Compound & Symmetry & System & Theory & Remark & Result \\
\hline
rhodium aluminide (RhAl) & Pm-3m & La diffusion via vacancies, substitutional on the Al site, paired with an Al vacancy, chemical potentials limited by the elemental phases or spontaneous vacancy formation, competing compounds neglected & RPBE on r²SCAN geometries & the same calculation in r2SCAN missed its lab check; an upper bound; diffusion in real samples may be far faster & activation energy of diffusion with equilibrium vacancies, Rh-rich 1.49 eV; activation energy of diffusion with equilibrium vacancies, Al-rich 3.08 eV \\
tetragonal strontium titanium trioxide & I4/mcm & Al_Ti–Nb_Ti pair, charge 0, atom: Nb with 6 O at 1.96 to 1.99 Å, part of the defect & HSE06 ΔSCF on r²SCAN geometries & such values missed their lab check, which had only other elements & Nb 3d XPS chemical shift vs. Nb on the Ti site (q = +1) -0.02 eV \\
reaction Ti(N(CH3)2)2Cl2* → Ti(CH3NCH2)(N(CH3)2)Cl2* + H* on Al-terminated Al3Ti(110) precovered with 8.6 Cl per nm² & - & A = 1.4 nm² & rev-vdW-DF2 & this method missed its lab check on clean surfaces' barriers; the surface itself rearranges; may include a further rebuilding of the surface; the layer is metastable & activation barrier relative to the adsorbed reactant 1.32 eV; transition-state energy referenced to the vapour-phase reactant 0.68 eV \\
bare (110)-oriented Mo & - & band of the rock of CH3 bonded to N (the 2nd highest in wavenumber of 4 such; one mode per cell) at the reacting site before the step NMe2* → NMe* + CH3* (earlier: NMe2 is adsorbed alone), simulation cell of 1.1 nm² & rev-vdW-DF2 & such values missed their lab check in r2SCAN+rVV10 & harmonic frequency 1089 cm⁻¹ \\
α-cristobalite SiO2(101) slab bearing 4.9 single silanols (≡Si-OH) per square nanometer of surface & - & band of the Sn-O stretch of OH bonded to Sn (one mode per cell) at the reacting site after the step Sn-O-H* + HfCl4 → Sn-O-HfCl3* + HCl (earlier: SnCl4 binds at O-H and loses Cl as HCl, then H2O replaces the grafted group's Cl with OH, releasing HCl (three times)), simulation cell of 1.6 nm² & r²SCAN+rVV10 & the product may have lower forms & mean internuclear distance r of the bonds taking part in the stretch 1.953 angstrom; k_∥ (Cartesian, interatomic, along the bond) 18.9 eV/Å²; portion of the band attributable to the stated motion 32 % \\
an O vacancy with added N near the interface of amorphous HfO2 on amorphous In2O3 & - & 2.4 Å into the amorphous In2O3 from interface 1 & TASK & one site in one model; shallow levels aren't counted; includes a wider rearrangement of the stack; a more oxidized form may be more stable & stable charge state at the a-In2O3 VBM 5 e \\
clausthalite (lead monoselenide) & - & C_i center & r²SCAN+rVV10 with HSE06 band edges & a lower state may be missing; such peaks were too low in GaN; this method missed its lab check on levels & photoluminescence peak energy for radiative recombination of a valence-band hole with the defect in charge state -1 0.35 eV \\
freestanding (101)-oriented monoclinic Hf0.5Zr0.5O2 (P21/c) thin film with a thickness of 8 cation layers & - & alternating Hf/Zr layers, coverage of 2 H2O per 41 Å² surface cell on each side & LDA on r²SCAN+rVV10 geometries & not checked against measurements; sensitive to the arrangement of H & magnitude of the vacuum-level step across the film 0.01 eV \\
hafnium(III) nitride (HfN) & Fm-3m & Ge impurity, chemical-potential range limited by precipitation of the pure elements or by vacancies forming spontaneously, without other compounds as competing phases & RPBE on r²SCAN geometries & not checked against measurements & Hf-rich equilibrium activation enthalpy of interstitial diffusion, with its most stable site as the zero of energy 8.29 eV; N-rich equilibrium activation enthalpy of interstitial diffusion, with its most stable site as the zero of energy 7.67 eV \\
wz-GaN:Mg,Sn with 4.17% Mg and 4.17% Sn as percentages of all cation sites & - & zero pressure, single Ga44Mg2Sn2N48 SQS realization, uniform (no nucleation or domain walls) switching through the layered hexagonal structure & LDA & the same calculation in r2SCAN+rVV10 missed its lab check; real films switch at far lower fields & intrinsic E_c from the steepest slope of the path (forward) 38.9 MV/cm; ideal coercive field from the steepest point of the switching energy profile, backward 38.6 MV/cm \\
amorphous-phase Al2SiO5 & - & one Ne atom & transition-state theory on r²SCAN+rVV10 & not checked against measurements; a learned potential made the glass; uncertain by an order of magnitude or more; a real film may be far more permeable & lg P at 25 °C (permeability P in mol/(m·s·Pa), dilute permeant, median over 5 cells) -41.6; lg P at 200 °C (permeability P in mol/(m·s·Pa), dilute permeant, median over 5 cells) -31.4; lg P at 400 °C (permeability P in mol/(m·s·Pa), dilute permeant, median over 5 cells) -26.2; lg P at 900 °C (permeability P in mol/(m·s·Pa), dilute permeant, median over 5 cells) -21.0 \\
surface-hydroxylated bixbyite-structured In2O3(111) bearing 3.4 bridge-bonded OH per nm² & - & surface In atom (bonded to 5 O; 1.5 Å below the adsorbate-free surface's top heavy atom) beside the adsorbed product of the step O-H* + MgCp2 → O-Mg(C5H5)* + CpH, surface concentration Γ = 0.56 nm⁻² & PBEsol ΔSCF on r²SCAN+rVV10 geometries & its lab check passed, but had no case like this; the product may have lower forms & E_B(In 3d5/2) − E_B(substrate In 3d5/2) 0.48 eV \\
bare (0001)-oriented Ru & - & band of the Ru-F stretch of F bonded to Mo and Ru (mixed with the antisymmetric Mo-F stretch of F bonded to Mo and Ru; 3 modes per cell) at the reacting site after the step MoF6 → MoF5* + F*, simulation cell of 1.0 nm² & rev-vdW-DF2 & the product may have lower forms & mean internuclear distance r of the bonds taking part in the stretch 2.179 angstrom \\
c-boron nitride & - & C_N–H_i pair, charge -1, spin 1/2, about Cs symmetry, nucleus: N with 4 B at 1.54 to 1.58 Å, 3.65 Å from the atom with the most spin & r²SCAN on HSE06 geometries & this charge is never the stable one & quadrupolar coupling constant C_Q for nitrogen-14 -0.43 MHz; ∫(ρ↑ − ρ↓) dV over the atom's Voronoi cell 0.016 electrons \\
gallium mononitride (GaN) & - & Fe_Ga–Zn_Ga pair, charge 0, spin 2, about C1 symmetry, nucleus: Ga with 4 N at 1.94 to 1.97 Å, 3.2 Å from the atom with the most spin & r²SCAN on HSE06 geometries & - & C_Q(⁶⁹Ga) 11.3 MHz; ∫(ρ↑ − ρ↓) dV over the atom's Voronoi cell 0.016 electrons \\
amorphous In-Ga-Zn oxide (In:Ga:Zn = 1:3:2) & - & O atom (bonded to 1 In and 2 Ga; 3.00 Å from the defect) at an O vacancy (charge 0; the missing O was bonded to 2 Ga and 1 Zn; nearest metals Ga at 1.5 Å, Ga at 1.6 Å, Zn at 1.9 Å, Ga at 3.5 Å and Zn at 3.5 Å) & LAK on r²SCAN geometries & such values missed their lab check; a learned potential made the glass & ¹⁷O QCC (C_Q) 5.22 MHz \\
4H-carborundum & - & Mg-on-Si substitution neighboring a vanadium-on-Si substitution, 4H polytype, charge +1, spin 1, on the hexagonal site of Si and the quasi-cubic site of Si, about Cs symmetry, nucleus: Mg with 4 C at 2.09 to 2.16 Å, part of the defect, 2.12 Å from the atom with the most spin & HSE06 & the isotropic part lacks core polarization & ²⁵Mg principal hyperfine coupling constant of smallest magnitude 9.00 MHz; ²⁵Mg HFC principal component A_ii (middle in magnitude) 9.75 MHz; principal value of A(²⁵Mg) with the greatest magnitude 14.6 MHz \\
layered hexagonal (held flat) GaN with Mg on 16.7% of the cation sites and Zr on 16.7% of the cation sites & - & clamped to the wurtzite phase's (0001) plane at -2% biaxial strain, one quasi-random Ga32Mg8Zr8N48 cell & r²SCAN+rVV10 & - & average volume per cation 22.96 Å^3; c/a 1.586; average biaxial film stress σ_f (compressive negative) -27.5 GPa \\
hydroxylated anatase TiO2(001) surface (4.7 terminal OH/nm²) & - & surface Ti atom (bonded to 5 O, and to N of the adsorbate; 1.6 Å below the adsorbate-free surface's top heavy atom) beside intact adsorbed trisilylamine, surface concentration Γ = 0.78 nm⁻² & HSE06 ΔSCF on r²SCAN+rVV10 geometries & its lab check passed, but had no case like this; the real surface's full reconstruction is left out; its calibration, in a metal, may not carry over; less sure for a transition metal in a compound & Ti 2p3/2 core-level binding energy (CLBE, from the surface's pre-adsorption vacuum level, aligned to one measured peak) 463.67 eV \\
AbbA CbA-stacked SnSSe/GaSe heterobilayer with SnSSe on top (S-Sn-Se from the bottom) & - & atomic planes listed from the bottom, A/B/C for anions, layers strained to share one in-plane unit cell & HSE06-D3(BJ) on r²SCAN+rVV10 geometries & not checked against measurements; sensitive to the layer spacing, which this method didn't relax & ΔE_stack w.r.t. AbbA BaC -9.01 meV per unit cell \\
reaction Ni(CH2CHCH2)(Cp)* → Ni(CH2CHCH2)* + (Cp)* on Ni/Si-terminated NiSi(111) precovered with 2.6 N(CH3)2 per nm² & - & A = 1.16 nm² & harmonic transition-state theory on rev-vdW-DF2 & this method missed its lab check on clean surfaces' barriers; the barrier may be too high, as the path starts above the reactants' lowest state; the layer rearranges into a higher form than its reference, and a lower one may exist; any barrier to entering the layer is left out; may be too fast, as any rise to the separated fragments isn't counted & log10(s_r) at 300 °C, with s_r the reactive sticking coefficient without blocking by the layer -1.4 \\
gaseous AlMe2(OSiMe3) & - & name: dimethyl(trimethylsiloxo)aluminium & binary-encounter-Bethe (BEB) theory on G0W0 levels//ωB97X-D3(BJ) & not checked against measurements & Maxwellian EII rate coefficient at kT_e = 2 eV 4.7e-16 m³/s; Maxwellian EII rate coefficient at kT_e = 3 eV 4.3e-15 m³/s; Maxwellian EII rate coefficient at kT_e = 5 eV 3.1e-14 m³/s; Maxwellian EII rate coefficient at kT_e = 10 eV 1.7e-13 m³/s \\
short-circuited Rh/o-Hf0.5Zr0.5O2/Rh heterostructure (polar Pca2_1 phase, all layers (111)-oriented) & - & 6 cation planes thick, ordered alloy, fcc Rh strained to fit the film, abrupt single-domain model, polarization counted from cubic fluorite, with 1 O removed for each outermost cation at its top interface, polarized away from the top interface & RPBE on r²SCAN+rVV10 geometries & not checked against measurements; includes any change in the interface's reconstruction & relative formation energy ΔE_f (stoichiometric interface as zero, O2 reservoir at 0 K, uncorrected) 2.94 eV per O removed \\
A-lanthanum sesquioxide & - & Y_La–H_i pair, charge +1, C1 symmetry, local vibrational mode: the 2nd highest of 3, a bend or wag of H across its bond to O & HSE06 at r²SCAN's lattice & - & harmonic vibrational frequency 1111 cm⁻¹ \\